r2SCAN+rVV10 gives a neutral Ga vacancy in RuNiGaAl [Pmmm] (32-atom cell) a density of states within about 0.4 eV of the Fermi level of 0.245 states/eV per atom.

r2SCAN predicts that the (0 1 0) surface of Pb$_4$S$_3$Se [P2$_1$/m] (4.2 Å thick) has an electron affinity of 2.98 eV.

PET-OMAD-S (machine-learned potential) gives the (1 1 0) surface of Ta$_5$Pd [P4/mmm] (4.6 Å thick) a surface energy of 2.43 J/m2.

r2SCAN gives a neutral Pt-on-Sc antisite defect ($\mathrm{Pt_{Sc}}$) (next to 8 Pt and 6 Sc) in Sc$_5$Pt$_4$Ga [P4/mmm] (supercell size: 40 atoms) a density of states within about 0.4 eV of the Fermi level of 0.507 states/eV per atom.

HSE06 predicts that Mn at the Fe position ($\mathrm{Mn_{Fe}}$) in Sr$_3$RuFe$_2$O$_9$ [P-3m1] (1 out of 6) has a net spin moment of the cell of 29 μB and a largest spin moment on one atom of 3.989 μB.

PET-OMat-S (machine-learned potential) gives TmZnSn$_2$ [P4/nmm] a volume of 23.0 Å³/atom.

r2SCAN gives the (0 0 1) surface of Rh$_5$Pt$_4$ [I4/mmm] (5.8 Å thick) a mean distance to the nearest neighbour of 2.660 Å, a distance between the film's outermost nuclei of 3.778 Å and a shortest distance between two atoms of 2.643 Å.

LDA predicts that Tl$_2$Cu$_2$HfSe$_4$ [C2/m] has a computed smallest direct gap of 0.212 eV.